DFT results

Q: What does hybrid DFT (HSE06) give for Pb5S2SeTe2 (I4mm)?
A: The computed smallest direct gap is 0.943 eV.

Task: estimate the HSE12s result for a 2D sheet of ordered W0.5Mo0.5O3 (ε_biax = +1.6% in plane).
Answer: computed smallest direct gap 4.336 eV, hole mass (harmonic mean over directions) 1.103 m_e, energy relative to the unstrained cell 5.182 meV/atom and mean in-plane stress, positive in tension 3.150 N/m

Q: What does DFT (PBEsol) give for orthorhombic AlCdCl5 (Immm)?
A: The computed smallest direct gap is 1.627 eV.

Task: estimate the DFT (r2SCAN) result for triclinic NbO8TaY2 (P-1).
Answer: computed smallest direct gap 4.262 eV

Task: estimate the GW (G0W0 from PBE) result for trigonal Al5InN6 (P3m1).
Answer: computed smallest direct gap 2.704 eV

Q: What does DD-r²SCANH give for monoclinic C6H2Cl2O4 (P2_1/c)?
A: The computed smallest direct gap is 3.387 eV.

Task: estimate the DFT (r2SCAN) result for monoclinic I3LuO9 (P2_1/c) (keeping the EuI3O9 lattice).
Answer: computed smallest direct gap 4.079 eV

Q: What does DSH give for Ga2SeS (Cm) (remark: doubtful: the step to a band edge, which was taken from another method's bands, may not hold here)?
A: The computed smallest direct gap is 3.003 eV.

Q: What does HSE06+D3 give for monoclinic C11H7N (P2_1)?
A: The computed smallest direct gap is 3.596 eV.

Q: What does hybrid DFT (HSE06) give for trigonal Mg2PbS3 (P-3m1)?
A: The computed smallest direct gap is 2.630 eV.

Q: What does DSH give for Mg2TaN3 (C2/m)?
A: The computed smallest direct gap is 2.824 eV.

Q: What does sX-LDA give for triclinic Ag4In4S3Se5 (P1)?
A: The computed smallest direct gap is 1.163 eV.

Q: What does DFT (r2SCAN) give for tetragonal BrI3Na2Sn (I4mm) (1.5 GPa)?
A: The computed smallest direct gap is 0.816 eV.

Q: What does HSE06@PBE give for orthorhombic HLiTe (Pmc2_1) (ε_biax = +1.5% in the (100) plane)?
A: The computed smallest direct gap is 2.752 eV.

Task: estimate the PBEsol0 result for trigonal Ge2S3Sn4Te3 (P3m1).
Answer: computed smallest direct gap 0.974 eV

Task: estimate the DFT (PBEsol) result for tetragonal S4SiZr (I4_1/amd) (1 GPa).
Answer: computed smallest direct gap 1.724 eV

Task: estimate the HSE06+D3 result for triclinic C6H12N2PdS4 (P-1) (-3% equibiaxial strain in (100), other strain components zero).
Answer: computed smallest direct gap 3.531 eV, energy relative to the unstrained cell 2.863 meV/atom and mean in-plane stress, positive in tension -1.162 GPa

Q: What does hybrid DFT (HSE06) give for Ga7P2As4Sb (R3m) (at 4 GPa)?
A: The computed smallest direct gap is 0.745 eV.

Task: estimate the PBEsol0 result for trigonal CdSe4Te2Zn5 (P31m) (ε_biax = +0.8% in the (0001) plane).
Answer: computed smallest direct gap 2.314 eV

Q: What does MN12-SX give for trigonal Al2Ca2Se5 (P-3m1)?
A: The computed smallest direct gap is 2.072 eV and the hole mass (harmonic mean over directions) is 0.664 m_e.

Q: What does DD-PBE0 give for triclinic C4H5NO4Se (P-1) (+1.6% [010] uniaxial strain)?
A: The computed smallest direct gap is 5.628 eV.

Q: What does DD-RSH-CAM give for C10H7F2NO3S (P-1)?
A: The computed smallest direct gap is 6.379 eV.

Task: estimate the DD-RSH-CAM result for tetragonal Ca2O4Sn (I4/mmm).
Answer: computed smallest direct gap 6.382 eV
As measured, Ca2O4Sn (Pbam) has a band gap of 5.05 eV.

Q: What does PBEsol+D3 give for Ga4BP5 (R3m)?
A: The computed smallest direct gap is 0.725 eV.

Task: estimate the optB88-vdW result for monoclinic ordered Zr0.5Ti0.5S2 (P2/m) (ε_biax = +3% in the (100) plane).
Answer: computed smallest direct gap 0.372 eV

Q: What does DFT-LDA give for hexagonal FHLa2S2 (P-6m2)?
A: The computed smallest direct gap is 2.056 eV.

Q: What does DFT (r2SCAN) give for tetragonal Cd2O8STe (P-4m2) (0.5 GPa) (remark: doubtful: the cell may not be fully relaxed)?
A: The computed smallest direct gap is 2.817 eV.

Task: estimate the DFT (PBEsol) result for rhombohedral Be4MgSSe4 (R3m).
Answer: computed smallest direct gap 2.657 eV

Q: What does M11 give for trigonal Bi2O6Pb (P-31m)?
A: The computed smallest direct gap is 6.393 eV.

Q: What does HSE06+D3 give for pentaerythritol (C5H12O4) (2 GPa)?
A: The computed smallest direct gap is 7.049 eV and the hole mass (harmonic mean over directions) is 2.369 m_e.

Q: What does DFT-LDA give for trigonal CaS3Sn2 (P-3m1)?
A: The computed smallest direct gap is 0.406 eV.

Q: What does hybrid DFT (HSE06) give for Pb2MoWO8 (I-4) (on the lattice of Ba2MoWO8)?
A: The computed smallest direct gap is 4.678 eV and the hole mass (harmonic mean over directions) is 1.642 m_e.